Computed values

Crystal, Symmetry, System, observed, Method, Result
NbLa3Sb5, #189, without spin polarization, -, r2SCAN+rVV10, D_calc 7.46 g/cm^3; cohesive energy of the solid 4.80 eV/atom; N(EF) 0.371 per eV per atom
K2Al2Sb2O7, P-3m1, -, -, r2SCAN+rVV10, D_calc 3.71 g/cm^3; energy above the lowest-energy combination of other phases -28 meV per atom; cohesive energy of the solid 5.05 eV/atom
Na2S, #11, -, "Na2S (Fm-3m): cohesive energy = 204.7 kcal/mol (experimental atomization energy per formula unit); Na2S (cubic, Fm-3m): density = 1.856 g/cm³ (287 K)", r2SCAN meta-GGA, D_calc 2.04 g/cm^3; energy above the lowest-energy combination of other phases 43 meV per atom; cohesive energy of the solid 2.93 eV/atom
LaY3O6, R3, -, -, DFT (PBE), D_calc 5.40 g/cm^3; energy above the lowest-energy combination of other phases 55 meV per atom; cohesive energy of the solid 7.04 eV/atom
RhCoF6, #148, -, -, r2SCAN meta-GGA, D_calc 4.86 g/cm^3; energy above the lowest-energy combination of other phases -8 meV per atom; cohesive energy of the solid 3.92 eV/atom
In2EuLi2Ge2, #166, -, -, r2SCAN+rVV10, D_calc 6.12 g/cm^3; energy above the lowest-energy combination of other phases 28 meV per atom; cohesive energy of the solid 3.21 eV/atom; N(EF) 0.12 per eV per atom
Al2CaO4, #10, -, "Al2CaO4 (monoclinic, P21/c): density = 2.98 g/cm³ (298 K)", r2SCAN meta-GGA, D_calc 3.48 g/cm^3; cohesive energy of the solid 6.17 eV/atom
PbSe, #87, -, "PbSe (Fm-3m): cohesive energy = 523 kJ/mol (heats of formation); PbSe (cubic, Fm-3m): density = 8.15 g/cm³", DFT (PBE), D_calc 7.24 g/cm^3; energy above the lowest-energy combination of other phases 85 meV per atom; cohesive energy of the solid 3.26 eV/atom
CaFe2O4, P21/m, -, CaFe2O4 (Pnma): density = 4.68 g/cm³, r2SCAN+U, D_calc 4.19 g/cm^3; energy above the lowest-energy combination of other phases 37 meV per atom
Cr2Ba3O8, #5, -, "Cr2Ba3O8 (hexagonal, R-3m): density = 5.25 g/cm³ (298 K)", r2SCAN+U, D_calc 5.24 g/cm^3; energy above the lowest-energy combination of other phases -34 meV per atom
AlCoBaO4, #6, -, -, r2SCAN+U, D_calc 4.48 g/cm^3; energy above the lowest-energy combination of other phases 58 meV per atom
BaMnF4, Cmc21, -, density = 4.59 g/cm³, r2SCAN+rVV10, D_calc 4.79 g/cm^3; energy above the lowest-energy combination of other phases -1 meV per atom; cohesive energy of the solid 5.12 eV/atom
LiGe, #88, -, density = 3.75 g/cm³, r2SCAN meta-GGA, D_calc 3.87 g/cm^3; energy above the lowest-energy combination of other phases -21 meV per atom; cohesive energy of the solid 3.03 eV/atom; N(EF) 0.06 per eV per atom
SCl4, #217, -, -, r2SCAN+D4, D_calc 2.21 g/cm^3; energy above the lowest-energy combination of other phases 7 meV per atom
PtYSb, #216, -, -, r2SCAN meta-GGA, D_calc 9.44 g/cm^3; energy above the lowest-energy combination of other phases -182 meV per atom; cohesive energy of the solid 5.47 eV/atom
ZnMnFeO4, C2/c, -, -, r2SCAN+U, D_calc 5.30 g/cm^3; energy above the lowest-energy combination of other phases 7 meV per atom
beta-Ni2P2O7, -, -, "density = 4.1698 g/cm³ (β, single crystal, 853 K, X-ray density, high-temperature Weissenberg X-ray)", r2SCAN+U, D_calc 4.18 g/cm^3
half-Heusler MgLiP, #216, -, -, r2SCAN meta-GGA, D_calc 1.92 g/cm^3
Ni2Yb, #227, -, -, r2SCAN meta-GGA, D_calc 11.01 g/cm^3; energy above the lowest-energy combination of other phases -35 meV per atom; cohesive energy of the solid 4.09 eV/atom; N(EF) 1.66 per eV per atom
Fe2Ce3O9, #123, -, -, r2SCAN meta-GGA, D_calc 5.89 g/cm^3; energy above the lowest-energy combination of other phases 52 meV per atom; cohesive energy of the solid 6.28 eV/atom
Mn2NaAsTe, #107, -, -, r2SCAN meta-GGA, D_calc 4.47 g/cm^3; cohesive energy of the solid 3.18 eV/atom
Fe2ZnO4, #160, -, Fe2ZnO4 (Fd-3m): density = 5.34 g/cm³, r2SCAN meta-GGA, D_calc 5.40 g/cm^3; energy above the lowest-energy combination of other phases 32 meV per atom; cohesive energy of the solid 4.81 eV/atom
UO3H, #8, -, -, r2SCAN+rVV10, D_calc 8.35 g/cm^3; energy above the lowest-energy combination of other phases 118 meV per atom; cohesive energy of the solid 6.04 eV/atom
CrMnLiF6, #149, -, "CrMnLiF6 (trigonal, P321): density = 3.64 g/cm³ (pycnometry)", r2SCAN meta-GGA, D_calc 3.80 g/cm^3; energy above the lowest-energy combination of other phases -22 meV per atom; cohesive energy of the solid 4.59 eV/atom
Co2YB6, #12, -, -, DFT (PBE), D_calc 5.63 g/cm^3; energy above the lowest-energy combination of other phases 43 meV per atom; cohesive energy of the solid 6.21 eV/atom; N(EF) 0.32 per eV per atom
Co2La2O5, #46, -, -, r2SCAN meta-GGA, D_calc 6.49 g/cm^3; energy above the lowest-energy combination of other phases 53 meV per atom; cohesive energy of the solid 6.03 eV/atom
SnSc3O, #221, -, -, DFT (PBE), D_calc 5.07 g/cm^3; cohesive energy of the solid 5.24 eV/atom; N(EF) 1.09 per eV per atom
NbMnO4, #12, -, "NbMnO4 (rutile, P42/mnm): density = 5.02 g/cm³ (293 K, pycnometry)", r2SCAN+U, D_calc 4.56 g/cm^3
AuNa2As, #63, -, -, r2SCAN meta-GGA, D_calc 5.89 g/cm^3; energy above the lowest-energy combination of other phases -76 meV per atom; cohesive energy of the solid 2.70 eV/atom
TbNaO2, #141, -, -, HSE06 hybrid DFT, D_calc 6.42 g/cm^3; energy above the lowest-energy combination of other phases -110 meV per atom
MoGdBaO4, #63, -, -, r2SCAN+U, D_calc 7.27 g/cm^3
Au4SiO4, #137, -, -, r2SCAN meta-GGA, D_calc 8.56 g/cm^3; energy above the lowest-energy combination of other phases 220 meV per atom; cohesive energy of the solid 4.14 eV/atom